Computed values

| formula | symmetry | case | functional | remark | result |
|---|---|---|---|---|---|
| NiAs-type aluminum phosphide | P6_3/mmc, no. 194 | - | PBEsol | - | average DOS within approximately ±0.4 eV of the Fermi level 0.200 states/eV per atom; Hill-averaged shear modulus GH 49.77 GPa; isotropic Young's modulus in the Voigt–Reuss–Hill (VRH) scheme 129.8 GPa; elastic modulus C11 177.6 GPa; elastic modulus C12 72.95 GPa; elastic modulus C13 75.63 GPa |
| MnVFeSi | F-43m, no. 216 | superlattice with 1/1 periodicity | PBEsol | not the ground state | average DOS within approximately ±0.4 eV of the Fermi level 0.991 states/eV per atom; spin polarisation in the vicinity of the Fermi level -4.32 %; largest local spin magnetic moment μ_spin 1.933 μB |
| Fe3Co | Pmmn, no. 59 | - | HSE12 | - | average DOS within approximately ±0.4 eV of the Fermi level 0.322 states/eV per atom; spin polarisation in the vicinity of the Fermi level -42.00 %; largest local spin magnetic moment μ_spin 2.989 μB |
| BaPtGaSn2 | I4mm, no. 107 | - | OFR2 | - | average DOS within approximately ±0.4 eV of the Fermi level 0.380 states/eV per atom |
| Co2Cu2NiAg | Amm2, no. 38 | superlattice with 1/1 periodicity | PBEsol | - | average DOS within approximately ±0.4 eV of the Fermi level 1.143 states/eV per atom; spin polarisation in the vicinity of the Fermi level -69.29 %; largest local spin magnetic moment μ_spin 1.693 μB |
| Co5Cu | P-6m2, no. 187 | - | r2SCAN | - | average DOS within approximately ±0.4 eV of the Fermi level 0.747 states/eV per atom; spin polarisation in the vicinity of the Fermi level -64.95 %; largest local spin magnetic moment μ_spin 1.897 μB |
| Mo2SiP | P2_1/c, no. 14 | superlattice with 2/2 periodicity | r2SCAN | doubtful: the average over energy may be far from the value at the Fermi level itself, and can even change the other way | average DOS within approximately ±0.4 eV of the Fermi level 0.498 states/eV per atom |
| PtSiGe | P4/mmm | 2 + 2 superlattice | r2SCAN | - | average DOS within approximately ±0.4 eV of the Fermi level 0.325 states/eV per atom |